First-principles data

bare Si(100), with buckled dimers (p(2×2)), reaction N2H4 → NHNH2* + H* (dissociative adsorption), 1.18 nm² supercell
functional: HSE06-D3(BJ)//r2SCAN+rVV10
remark: not checked against measurements
energy of adsorption of the unreacted species (exothermic taken as negative): -1.84 eV
E_rxn of the product vs. separated reactants: -2.06 eV
reaction energy (from the separated reactants to the product, at the best site found): -2.65 eV

clean tungsten (110) surface, reaction MoCl5 → MoCl4* + Cl* at a full inhibitor layer of butylamine (bound by BuNH2 → C4H10N* + ½ H2; 6.1 per nm²), A = 1.48 nm², P = 10 Pa
functional: transition-state theory on rev-vdW-DF2//r2SCAN+rVV10
remark: not checked against measurements; each molecule is taken to wait as the bound ion; from a constrained structure, not a true saddle; the adsorbed precursor is ionized, so this holds only at about one per cell; the top may be a constrained point on the way into the layer; with estimated vibrations
lg(k/s⁻¹) for the reaction starting from the adsorbed state, 400 °C: -11.6

reaction 4 Zn(C2H5)2(g) + RuCl4(g) → Ru(s) + 4 Zn(C2H5)Cl(g) + 4 C2H4(g) + 2 H2(g)
functional: optB88-vdW//rev-vdW-DF2
remark: this method missed its lab check, putting depositions too far uphill
reaction energy (electronic): -2.42 eV
ΔG at 200 °C with each gas at 1 bar: -6.16 eV
ΔG at 300 °C with each gas at 1 bar: -6.82 eV
ΔG at 400 °C with each gas at 1 bar: -7.47 eV

Rh(CH2CHCH2)2(CH2CHCH)(ads) on RhAl(110) with Al/Rh termination
functional: rev-vdW-DF2
shortest adsorbate-to-substrate Rh–Al bond distance: 2.37 angstrom
shortest bond between an Rh atom of the adsorbate and an Rh atom of the surface: 2.85 angstrom
shortest adsorbate-to-substrate C–Rh bond distance: 2.06 angstrom
longest intra-adsorbate C-C bond length: 1.49 angstrom
longest Rh–C bond in the adsorbed species: 2.39 angstrom

hydrogen ingress at the (111) face of iridium, H coverage 15.5 nm⁻² (9 per cell), least strongly bound atom, lowest-energy adsorption site → lowest-energy subsurface site (depth ≤ 2.15 Å), others stay on the surface
functional: rev-vdW-DF2
remark: not checked against measurements; a lower route may have been missed; rough, as the saddle is mainly a motion of other atoms
ΔE_ZPE (transition state minus initial state): -0.06 eV
pre-exponential factor at 300 °C: 7.1e+12 s⁻¹

non-crystalline In–Ga–Zn oxide with [In]:[Ga]:[Zn] = 4:2:3, O atom (neighbours Ga at 1.93 Å (which has 4 O), Zn at 1.94 Å (3 O), Zn at 2.00 Å (4 O), Zn at 2.16 Å (4 O); 2.61 Å from the defect) at an O vacancy (charge +2; the missing O was bonded to 2 In and 2 Zn; nearest metals Zn at 2.3 Å, In at 2.5 Å, Zn at 2.6 Å, In at 3.1 Å and In at 3.3 Å), spectral broadening 1 eV, measured ZnO peak used as the energy calibration standard
functional: r2SCAN with a full core hole
remark: such values missed their lab check; a learned potential made the glass
oxygen K-edge XAS onset (0.25 Mb cross-section threshold): 532.26 eV
centroid energy of the O K-edge absorption spectrum between 528 and 548 eV: 538.43 eV
position of the 1st of 3 absorption peaks at the O K edge: 534.4 eV
O K-edge photoabsorption peak location (no. 2 of 3): 538.2 eV
E_peak (O K-edge absorption, peak 3 of 3): 542.0 eV

surface reaction CH3OH* + O* ⟶ CH3O* + OH* on the Mo(111) slab
functional: rev-vdW-DF2
remark: not checked against measurements
reaction energy at infinite separation of the adsorbed species: -0.49 eV

Pca2_1 HfO2:(Y,Si) with 12.5% Y and 6.25% Si on the cation sublattice and 3.12% charge-compensating V_O on the O sublattice, zero external stress, random alloy modelled by one Hf26Y4Si2O62 SQS
functional: DFT (LDA)
remark: not checked against measurements; the polar phase is strongly distorted
lattice constant a: 5.189 angstrom
unit-cell parameter b: 5.014 angstrom
lattice parameter c: 5.045 angstrom